{"formula": "monoclinic Ba2S2Se2Si", "sg": "P2_1/m, No. 11", "xc": "HSE06", "theoretical Eg [eV]": 3.71}
{"formula": "monoclinic cesium lead cadmium selenide Cs2PbCd2Se4", "sg": "C2/m, No. 12", "xc": "HSE06", "theoretical Eg [eV]": 2.24}
{"formula": "Rh3Sb", "sg": "I4/mmm", "xc": "HSE06", "theoretical Eg [eV]": 0.00}
{"formula": "tetragonal intermetallic Sc2FePd", "sg": "P4/mmm, No. 123", "xc": "r²SCAN", "theoretical Eg [eV]": 0.00}
{"formula": "monoclinic manganese indium titanium selenide MnInTiSe3", "sg": "P2_1/m, No. 11", "xc": "HSE06", "theoretical Eg [eV]": 1.32}
{"formula": "Li4Ca2MgSi2N6", "sg": "C2/m", "xc": "HSE06", "theoretical Eg [eV]": 4.59}
{"formula": "rhombohedral cesium copper plutonium oxide Cs2Cu2PuO6", "sg": "R-3m, No. 166", "xc": "r²SCAN", "theoretical Eg [eV]": 0.00}
{"formula": "tetragonal intermetallic Sr2Pd3AuSn4", "sg": "P-4m2, No. 115", "xc": "r²SCAN", "theoretical Eg [eV]": 0.00}
{"formula": "Fe6CoPt12", "sg": "R-3", "xc": "r²SCAN", "theoretical Eg [eV]": 0.00}
{"formula": "hexagonal intermetallic CaPt3Sn2", "sg": "P6/mmm, No. 191", "xc": "HSE06", "theoretical Eg [eV]": 0.00}
{"formula": "orthorhombic mercury(I) monofluorophosphate (Hg2PO3F)", "sg": "Ibam, No. 72", "xc": "HSE06", "theoretical Eg [eV]": 2.69}
{"formula": "orthorhombic barium calcium zinc sulfide BaCa2ZnS4", "sg": "Cmcm, No. 63", "xc": "r²SCAN", "theoretical Eg [eV]": 2.48}